| Compound | Symmetry | Theory | Result |
|---|---|---|---|
| Y2ScCu2 | P4/mbm, #127 | DFT (r2SCAN) | Im ε_inter at ħω = 3 eV 8.3; Im ε_inter at ħω = 5 eV 5.1 |
| WPd4 | I4/m | DFT (r2SCAN) | stiffness matrix element C11 317 GPa; stiffness matrix element C12 165 GPa; stiffness matrix element C13 202 GPa; stiffness matrix element C33 310 GPa; stiffness matrix element C44 123 GPa; stiffness matrix element C66 92.8 GPa |
| K2UWO6 | I4/mmm | r2SCAN+U | magnetic moment per atom 0.00 μB per atom |
| Ba5Ni | Cm | DFT (r2SCAN) | density of states at the Fermi level 0.36 per eV per atom |